DFT results

At the HISS level, V_Si near the interface of HfO₂-capped SiO₂ on Si(110) (6.5 Å into the Si from interface 4, the lower (110) face of Si against SiO2, at a site bonded to 4 Si) (remark: one site in one model; one charge is only metastable; a nearby site is lower; a lower state of another sort isn't counted; the same calculation in HSE06 missed its lab check) shows a trap energy ET − EV for the +2/+1 transition, referenced to the Si valence band of -0.08 eV.